Calculations on an interstitial sodium atom complexed with a substitutional zinc atom in Si (charge 0, spin 1/2, about Cs symmetry, nucleus: Si with 3 Si at 2.33 to 2.40 Å, 1 Zn at 2.45 Å and 1 Na at 2.73 Å, 4.02 Å from the atom with the most spin, mean of 2 alike) with DFT-HSE06 (remark: probably depends on the cell's size; rough, as it's sensitive to the k-mesh; the isotropic part lacks core polarization) yield an isotropic ²⁹Si hyperfine coupling a of -6.52 MHz and an axial ²⁹Si hyperfine coupling b (A∥ = a + 2b) of -4.08 MHz. With DFT-HSE06, we obtain for selenium on the nitrogen site in beta-N4Si3 (space group P63/m) (charge +2, spin 1/2, on the N site with 3 Si at a mean 1.73 Å, about C3h symmetry, nucleus: Si with 4 N at 1.72 to 1.74 Å, 4.4 Å from the atom with the most spin, mean of 6 alike) (remark: the isotropic part lacks core polarization) an isotropic ²⁹Si hyperfine coupling a of 0.49 MHz and an axial ²⁹Si hyperfine coupling b (A∥ = a + 2b) of -0.13 MHz. Calculations on tungsten on the silicon site in 3C-CSi (3C polytype, charge +1, spin 1/2, about D2d symmetry, nucleus: Si with 4 C at 1.88 to 1.89 Å, 6.18 Å from the atom with the most spin, mean of 8 alike) with DD-PBE0 on HSE06 geometries (remark: the isotropic part lacks core polarization) yield an isotropic ²⁹Si hyperfine coupling a of -2.24 MHz and an axial ²⁹Si hyperfine coupling b (A∥ = a + 2b) of -0.16 MHz.